Computed values

* Ni4Cu (I4/mmm): MACE-MPA-0 (machine-learned potential) bulk modulus B 188 GPa
* ScInN2(010) slab (Pmc2_1), 18.3 Å film: TASK ionization energy 5.11 eV
* Sn3Si5 (Pmm2): DFT (LDA) theoretical highest occupied to lowest unoccupied eigenvalue gap 0.000 eV
* SrMg8Ir4 (I4/mmm), neutral Mg interstitial, 52-atom cell: SCAN+rVV10 average DOS within approximately ±0.4 eV of the Fermi level 0.587 states/eV per atom
* Mn2Ge, (10-10) film, about 14 Å thick: BLYP work function Φ 3.78 eV
* Cd2TeSe (P-4m2): DFT (r2SCAN) mean atomic volume 32.0 Å³/atom
* TiTaN (P3m1), substitutional C impurity at the N site, 1 in 9: HSE12s+SOC average DOS within approximately ±0.4 eV of the Fermi level 0.188 states/eV per atom
* K2PdZnCdCl8 (Cm): hybrid DFT (HSE06) theoretical band gap Eg 3.18 eV
* Mg4La2PtCu (Amm2), substitutional Co impurity at the Cu site, 1 in 4: DFT-PBEsol average DOS within approximately ±0.4 eV of the Fermi level 0.592 states/eV per atom
* BaPt2Zn4, (100)-oriented slab, about 8 Å thick (on the ordered crystal's own axes), with Mg for the outermost Zn: DFT-PBEsol average DOS within approximately ±0.2 eV of the Fermi level 0.400 states/eV per atom
* AlSi6CGe6 (P1), far pair: DFT (r2SCAN) a 8.485 Å, cell parameter along the b axis 8.564 Å, lattice parameter c 8.547 Å, minimum Al–Al separation 6.571 Å
* NaAuTe (P6_3/mmc), substitutional Zn impurity at the Au site, 1 in 8: PET-OMat-S (machine-learned potential) ΔE_sub 0.03 eV
* silver metaborate (C2/m), substitutional Zn impurity at the B site, 1 in 8: hybrid DFT (HSE06) (remark: doubtful: it includes the strain energy of another functional's geometry) ΔE_sub 5.83 eV
* MnAgZn (P4/nmm): r2SCAN+rVV10 theoretical band gap Eg 0.00 eV
* iron carbodiimide(11-20) slab (P6_3/mmc), 6.1 Å film: hybrid DFT (HSE06) (remark: not the ground state) largest local magnetic moment (spin contribution) 3.412 μ_B
* Ba5AuAg4 (P4/mmm): PET-MAD-S 1.6 (machine-learned potential) second-order elastic constant C44 12.60 GPa, Poisson's ratio (Voigt–Reuss–Hill average) 0.327, polycrystalline longitudinal sound velocity 2.713 km s⁻¹, polycrystalline shear wave velocity 1.376 km s⁻¹, θD from elastic constants 143.3 K